DFT results

| formula | theory | remark | result |
|---|---|---|---|
| Si$_{0.89}$Ca$_{0.11}$O$_{1.216}$N$_{0.45}$ glass | r2SCAN+rVV10 | a learned potential made the glass | mean Born charge (Ca) 2.34 e; mean Born charge (N) -2.07 e; mean Born charge (O) -1.76 e; mean Born charge (Si) 3.16 e |
| Ge$_{9}$As$_{39}$Se$_{52}$ glass | r2SCAN+rVV10 | a learned potential made the glass | mean Born charge (As) 1.08 e; mean Born charge (Ge) 2.39 e; mean Born charge (Se) -1.22 e |
| amorphous Si73Y27 oxynitride with 48% N | r2SCAN+rVV10 | a learned potential made the glass | mean Born charge (N) -2.40 e; mean Born charge (O) -2.08 e; mean Born charge (Si) 3.23 e; mean Born charge (Y) 3.69 e |
| amorphous Al78Y22 oxide | r2SCAN+rVV10 | a learned potential made the glass | mean Born charge (Al) 2.73 e; mean Born charge (O) -1.94 e; mean Born charge (Y) 3.59 e |
| amorphous Si51Y25La18Zr6 oxide | r2SCAN+rVV10 | a learned potential made the glass | mean Born charge (La) 4.03 e; mean Born charge (O) -2.01 e; mean Born charge (Si) 3.24 e; mean Born charge (Y) 3.70 e; mean Born charge (Zr) 4.70 e |
| Si$_{46.5}$N$_{53.5}$ glass (mass density 2.68 g cm⁻³) | r2SCAN+rVV10 | a learned potential made the glass | mean Born charge (N) -2.58 e; mean Born charge (Si) 2.96 e |
| 60.9La$_{2}$O$_{3}$·13Al$_{2}$O$_{3}$·17.4ZrO$_{2}$·8.7HfO$_{2}$ glass | r2SCAN+rVV10 | a learned potential made the glass | mean Born charge (Al) 2.67 e; mean Born charge (Hf) 4.73 e; mean Born charge (La) 4.07 e; mean Born charge (O) -2.52 e; mean Born charge (Zr) 4.86 e |
| amorphous Hf64Sc36 oxide | r2SCAN+rVV10 | a learned potential made the glass | mean Born charge (Hf) 4.97 e; mean Born charge (O) -2.49 e; mean Born charge (Sc) 3.81 e |
| 55.1PbO·23.2Nb$_{2}$O$_{5}$·21.7Bi$_{2}$O$_{3}$ glass | r2SCAN+rVV10 | a learned potential made the glass | mean Born charge (Bi) 4.01 e; mean Born charge (Nb) 5.49 e; mean Born charge (O) -2.54 e; mean Born charge (Pb) 3.09 e |
| 57.5CaO-27.7Al$_{2}$O$_{3}$-7.9SiO$_{2}$-6.9MgO glass (mol%) | r2SCAN+rVV10 | a learned potential made the glass | mean Born charge (Al) 2.50 e; mean Born charge (Ca) 2.32 e; mean Born charge (Mg) 1.98 e; mean Born charge (O) -1.89 e; mean Born charge (Si) 2.88 e |
| Ge$_{11}$As$_{30}$Te$_{59}$ glass | r2SCAN+rVV10 | a learned potential made the glass | mean Born charge (As) 0.67 e; mean Born charge (Ge) 1.95 e; mean Born charge (Te) -0.70 e |
| 60.8ZrO$_{2}$·26.6Ta$_{2}$O$_{5}$·12.7HfO$_{2}$ glass | r2SCAN+rVV10 | a learned potential made the glass | mean Born charge (Hf) 5.27 e; mean Born charge (O) -2.54 e; mean Born charge (Ta) 6.07 e; mean Born charge (Zr) 5.35 e |
| amorphous Si32Al28B20Zn20 oxide | r2SCAN+rVV10 | a learned potential made the glass | mean Born charge (Al) 2.73 e; mean Born charge (B) 2.20 e; mean Born charge (O) -1.68 e; mean Born charge (Si) 3.15 e; mean Born charge (Zn) 2.02 e |
| amorphous As18Sb11Sn8Se63 | r2SCAN+rVV10 | a learned potential made the glass | mean Born charge (As) 1.85 e; mean Born charge (Sb) 2.97 e; mean Born charge (Se) -1.50 e; mean Born charge (Sn) 3.29 e |
| Ge$_{40}$S$_{60}$ glass | r2SCAN+rVV10 | a learned potential made the glass | mean Born charge (Ge) 2.36 e; mean Born charge (S) -1.57 e |
| Si$_{0.65}$La$_{0.3}$B$_{0.05}$O$_{1.443}$N$_{0.255}$ glass | r2SCAN+rVV10 | a learned potential made the glass | mean Born charge (B) 2.13 e; mean Born charge (La) 3.97 e; mean Born charge (N) -2.26 e; mean Born charge (O) -1.97 e; mean Born charge (Si) 3.23 e |
| In$_{12}$Ge$_{11}$Te$_{77}$ glass | r2SCAN+rVV10 | a learned potential made the glass | mean Born charge (Ge) 2.28 e; mean Born charge (In) 3.00 e; mean Born charge (Te) -0.79 e |
| 81SiO$_{2}$·16.1Nb$_{2}$O$_{5}$·3La$_{2}$O$_{3}$ glass | r2SCAN+rVV10 | a learned potential made the glass; the cells have voids | mean Born charge (La) 3.98 e; mean Born charge (Nb) 4.85 e; mean Born charge (O) -1.83 e; mean Born charge (Si) 3.46 e |
| 57.8SiO$_{2}$·10.8B$_{2}$O$_{3}$·21.7ZnO·9.6K$_{2}$O glass | r2SCAN+rVV10 | a learned potential made the glass; the cells have voids | mean Born charge (B) 2.05 e; mean Born charge (K) 1.19 e; mean Born charge (O) -1.60 e; mean Born charge (Si) 3.10 e; mean Born charge (Zn) 1.90 e |
| P$_{28.57}$O$_{71.43}$ glass | r2SCAN+rVV10 | a learned potential made the glass | mean Born charge (O) -1.42 e; mean Born charge (P) 3.55 e |
| amorphous Ta65Al27Zr8 oxide | r2SCAN+rVV10 | a learned potential made the glass | mean Born charge (Al) 3.17 e; mean Born charge (O) -2.27 e; mean Born charge (Ta) 5.67 e; mean Born charge (Zr) 5.33 e |
| 60.3B$_{2}$O$_{3}$·27.6SiO$_{2}$·12.1Al$_{2}$O$_{3}$ glass | r2SCAN+rVV10 | a learned potential made the glass; the cells have voids | mean Born charge (Al) 2.69 e; mean Born charge (B) 2.26 e; mean Born charge (O) -1.57 e; mean Born charge (Si) 3.23 e |
| Ge$_{18}$Se$_{82}$ glass | r2SCAN+rVV10 | a learned potential made the glass | mean Born charge (Ge) 2.37 e; mean Born charge (Se) -0.52 e |
| 55In$_{2}$O$_{3}$·45ZnO glass | r2SCAN+rVV10 | a learned potential made the glass | mean Born charge (In) 3.24 e; mean Born charge (O) -2.15 e; mean Born charge (Zn) 2.14 e |